Calculated properties

crystal & method & remark & activation energy from the adsorbed reactant [eV] \\
\hline
the reaction HCO* → CH* + O* on Si-terminated NbSi2(10-12) & rev-vdW-DF2 & this method missed its lab check & 0.34 \\